Simulation summary

ordered Sn₀.₅Ge₀.₅ in No. 156 was studied in PBE, where its ΔHf equals 0.08 eV atom⁻¹. IrAl₃ in No. 25 was studied in PET-OMAD-S (machine-learned potential), where its ΔHf equals -0.45 eV atom⁻¹. Within PBEsol, ordered Hf₀.₅Zr₀.₅N in No. 187 is found to have a ΔHf of -1.93 eV atom⁻¹. Within PBE, ordered In₀.₂₅Ga₀.₇₅Sb in No. 156 is found to have a ΔHf of -0.12 eV atom⁻¹. Within r2SCAN, TaWO₄ in No. 65 (remark: doubtful: it includes the strain energy of another functional's geometry) is found to have a ΔHf of -2.37 eV atom⁻¹. Within r2SCAN, ordered Ga₀.₅Al₀.₅N in No. 156 is found to have a ΔHf of -1.18 eV atom⁻¹. Mo3C2P in R32 was studied in r2SCAN (remark: doubtful: it includes the strain energy of another functional's geometry), where its ΔHf equals -0.17 eV atom⁻¹. Within r2SCAN+D4+SOC, Cs₂RbF₃ in No. 139 (remark: doubtful: it includes the strain energy of another functional's geometry) is found to have a ΔHf of -2.87 eV atom⁻¹. WPb2 in P6222 was studied in SevenNet-0 (machine-learned potential) (remark: doubtful: it relaxed to a cell whose proportions differ from the given one's by over 8%), where its ΔHf equals 1.19 eV atom⁻¹. ReWSe₄ in No. 187 was studied in PBE+D3(BJ), where its ΔHf equals -0.31 eV atom⁻¹. LaScAl₂O₆ in No. 44 was studied in SevenNet-0 (machine-learned potential), where its ΔHf equals -3.25 eV atom⁻¹. Ba₂MnTeO₆ in No. 139 was studied in PBE+U, where its ΔHf equals -2.51 eV atom⁻¹. SnSSe in No. 156 (P3m1-type order, 20% pairs of dissimilar atoms) was studied in r2SCAN+D3(BJ), where its ΔHf equals -0.50 eV atom⁻¹. Within PW91, Sr₂ZrSnO₆ in No. 83 (remark: doubtful: it includes the strain energy of another functional's geometry) is found to have a ΔHf of -2.86 eV atom⁻¹. Within PBEsol, Mn4Fe4CO in Pmmm is found to have a ΔHf of -0.02 eV atom⁻¹. Within SCAN, GaB3N2As2 in R3m (remark: doubtful: it includes the strain energy of another functional's geometry) is found to have a ΔHf of -0.17 eV atom⁻¹.